the second transition state in the aqueous cleavage of the B-O bond of B(OH)F-OSi(OH)3 (a cluster model of borosilicate glass) by HF with HCl, 3 further explicit waters, etchant at 1 mol/L, its parts already together, associative path; at this point: H transfer; ωB97M-V/SMD//B3LYP-D4; B-O Wiberg bond order (bond to the leaving group) 0.64; intrinsic atomic orbital charge on the central B 1.03 e; intrinsic atomic orbital charge on the leaving O -0.80 e